Simulation summary

PBE0-D3(BJ)//ωB97X-D3(BJ) run on the gas-phase dissociative electron attachment e⁻ + Si(OH)(OEt)2 → Si(OEt)2 + OH⁻ (remark: not checked against measurements) finished: thermodynamic energy threshold E_thr at 0 K = 1.82 eV
r2SCAN+rVV10 run on metal-ferroelectric-metal stack of (001)-oriented P4mm KNbO3 and Ag(001) electrodes at zero bias, 17 cation planes thick, ending in NbO2, fcc Ag strained to fit the film, abrupt single-domain model, polarity named as it started, at the interface that the polarization points toward (remark: not checked against measurements; the film lost most of its polarization as it relaxed) finished: surface density of contacts between the film's O and the electrode's Ag = 12.7 per nm², d_min(O_film–Ag_electrode) = 2.47 Å, interatomic distance averaged over O(film)···Ag(electrode) contacts = 2.47 Å, surface density of contacts between the film's Nb and the electrode's Ag = 25.4 per nm², d_min(Nb_film–Ag_electrode) = 3.36 Å, interatomic distance averaged over Nb(film)···Ag(electrode) contacts = 3.36 Å